Calculated properties

V_N–F pair near the SiO2/GaN heterointerface on the polar faces, at a depth of 1.3 Å in GaN, measured from interface 1 between its Ga face (0001) and SiO2
functional: r2SCAN meta-GGA
remark: one site in one model; the defect moves or rebonds away from this site; includes a wider rearrangement of the stack; a lower state of another sort isn't counted; its rebonding leaves an atom further out short of a bond; not checked against measurements
F binding energy (positive if bound) relative to interstitial F 4.9 Å into GaN, Fermi level at the GaN VBM: 3.55 eV